{"formula": "CaNi4Ga2", "sg": "No. 140", "case": "(100) surface", "xc": "RPBE", "E_ads(N) from RPBE [eV]": 0.04}
{"formula": "Ag3BiTe3", "sg": "R-3", "case": "neutral Te vacancy", "xc": "r2SCAN+rVV10", "net moment change per monovacancy (ΔM_vac) [Bohr magnetons]": 0.00}
{"formula": "Zn2Ta2VO8", "sg": "C2/c", "case": "(100) surface", "xc": "HSE06, as a correction to r2SCAN+rVV10", "ionisation potential at the HSE06 level [eV]": 3.46, "hybrid-functional (HSE06) electron affinity at the most stable facet [eV]": 1.37}
{"formula": "TiWB", "sg": "C2/m", "xc": "r²SCAN", "E_f [eV per atom]": -0.55}
{"formula": "RbCu2Sb2", "sg": "No. 139", "xc": "r²SCAN", "volume [Å³/atom]": 24.1}
{"formula": "zinc diarsenide (ZnAs2)", "sg": "No. 164", "xc": "r2SCAN+rVV10", "magnetic moment [μ_B/atom]": 0.00}
{"formula": "MgCdZn2Se4", "sg": "I-42m", "case": "interstitial H", "xc": "the study of a defect (r2SCAN+rVV10, against HSE06's band edges)", "defect formation enthalpy at mid-gap EF under the growth conditions most favourable to the defect [eV]": 1.79}
{"formula": "Sc2CS", "sg": "No. 166", "xc": "r2SCAN+rVV10", "magnetic moment [μ_B/atom]": 0.00}
{"formula": "La2FeO5", "sg": "P21/c", "case": "(10-2) surface", "xc": "r²SCAN", "IP [eV]": 5.25}
{"formula": "Y4BSe3", "sg": "No. 166", "case": "(01-18) surface", "xc": "r²SCAN", "work function Φ [eV]": 3.01}
{"formula": "Ba24CuSn7O40", "sg": "I-4", "xc": "r²SCAN", "E_f [eV per atom]": -2.49}
{"formula": "LaMg6Ga2", "sg": "P4/mmm", "xc": "r²SCAN", "modulus of rigidity [GPa]": 34, "elastic modulus (E) [GPa]": 83}